First-principles data

sinoite (disilicon dinitride oxide), fluorine substitutional on oxygen neighboring interstitial hydrogen, charge -2, atom: F with 1 Si at 1.75 Å, part of the defect
functional: DFT-r2SCAN
QTAIM atomic charge of F in the ground state: -0.88 e

Cl/Si(100)-(2×1) (1 ML, one Cl per dimer atom), F atom (bonded to Si of the surface; F-surface Si 1.65 Å) of reacted NF3 (split into N (on Si) and 3 × F (on Si)), coverage 0.85 per nm²
functional: r²SCAN on r²SCAN+rVV10 geometries
remark: other products may be lower
Q_Bader of F (ground state): -0.88 e
net Bader charge of the core-ionized fluorine atom, core-hole charge included: -0.10 e
extra electrons in the adsorbate's Bader volumes with the core hole relative to the ground state (overestimate of charge transfer): 0.20

α-quartz SiO2 (space group P3221), F on O's site next to P on Si's site, charge 0, atom: F with 1 Si at 1.58 Å, part of the defect
functional: DFT-r2SCAN
QTAIM atomic charge of F in the ground state: -0.84 e

hydroxylated α-Al2O3(0001), with 15.3 bridging OH per nm², F atom (in F4HMoO; bonded to Mo; accepting an H bond from O; one of 3 alike) of the adsorbed product of the step O-MoF5* + H2O → O-MoF4(OH)* + HF (earlier: MoF6 binds at O-H and loses F as HF), coverage 0.73 per nm²
functional: r²SCAN on r²SCAN+rVV10 geometries
remark: the product may have lower forms; less sure, as electrons probably drifted into a level that the hole pulls down
net Bader charge of the core-ionized fluorine atom, core-hole charge included: 0.03 e
extra electrons in the adsorbate's Bader volumes with the core hole relative to the ground state (overestimate of charge transfer): 0.24